With r2SCAN+rVV10, we obtain for a (110)-oriented surface of tetragonal Pd1 Ta5 (No. 123) (9.3 Å film) a work function of 4.74 eV.

With r2SCAN+rVV10, we obtain for the (100) surface of CaCo2SiP (I4mm) (3.8 Å film) a work function of 4.06 eV.

Calculations on a (001)-oriented surface of tetragonal As1 Ni1 Zn1 (No. 129) (16.6 Å film) with HSE06 hybrid DFT yield a work function of 4.49 eV.

With HSE06 hybrid DFT, we obtain for a (11-20)-oriented surface of hexagonal Au2 Nb1 (No. 191) (4.6 Å film) a work function of 4.93 eV.

Calculations on a (11-20)-oriented surface of rhombohedral C1 Ga1 Hf2 (No. 166) (9.8 Å film) with HSE12 yield a work function of 3.41 eV.

Calculations on a (110)-oriented surface of tetragonal Co2 Fe3 Pd1 (No. 123) (3.8 Å film) with r2SCAN meta-GGA yield a work function of 4.75 eV.

Calculations on a sheet of HfZrNbS6 (P312) (4 layers) with optB86b-vdW yield a work function of 5.57 eV.

With r2SCAN meta-GGA, we obtain for the (001) surface of ZrTaW2C4 (P21/m) (9.0 Å film) a work function of 3.27 eV.

Calculations on a (110)-oriented surface of tetragonal ordered MgZr0.5Ti0.5 (No. 99) (8.4 Å film) with HSE06 hybrid DFT yield a work function of 3.44 eV.

With HSE12s, we obtain for a (10-10)-oriented surface of hexagonal Ge1 Mn1 Ta1 (No. 189) (22.2 Å film) (remark: doubtful) a work function of 4.28 eV.

Calculations on a freestanding sheet of triclinic Nb1 Re1 S4 (No. 2) (2 layers) with r2SCAN+D3(BJ) yield a work function of 5.89 eV.

Calculations on a (11-20)-oriented surface of rhombohedral La2 Y3 (No. 166) (5.4 Å film) with HSE06 hybrid DFT yield a work function of 2.80 eV.